Simulation summary

At the r²SCAN level, Ga substituting for Al in AlBN2 in R3m (1 in 7) shows a lattice parameter along the a axis of 2.858 Å, a lattice constant c of 14.02 Å, an average bond length at the dopant site (4 nearest neighbors) of 1.873 Å and a relative change in mean atomic volume of 0.724 %.
At the PBE level, CdHgZnS₃ in P3m1 (with +2% equibiaxial strain parallel to (0001) in the ordered crystal's frame) shows a lattice parameter along the a axis of 4.170 Å and a lattice constant c of 9.941 Å.